Te on Si's site near the interface of pseudomorphic Si0.75Ge0.25 on Si(001), 2.1 Å into the Si₀.₇₅Ge₀.₂₅ from interface 1, site bonded to 4 Si
functional: DFT-r2SCAN
remark: one site in one model; shallow levels aren't counted; includes a wider rearrangement of the stack
stable charge state at the VBM of Si₀.₇₅Ge₀.₂₅: 2 e
stable charge state for the Fermi level at the Si₀.₇₅Ge₀.₂₅ conduction band minimum: 0.00 e

interstitial H near the interface of SiO2 on Si0.75Ge0.25(001) strained to Si, 0.9 Å into the amorphous SiO2 from interface 2, bonded to 1 O at charge +1, bonded to 1 Si at charge -1
functional: HISS
remark: one site in one model; shallow levels aren't counted; its rebonding leaves an atom further out short of a bond; a lower state of another sort isn't counted
stable charge state at the VBM of Si₀.₇₅Ge₀.₂₅: 1 e
stable charge state for the Fermi level at the Si₀.₇₅Ge₀.₂₅ conduction band minimum: -1 e